Simulation summary

At the r2SCAN level, Dy(OH)2Cl in P21/m shows a first peak position above the first inflection point of 0.4 eV.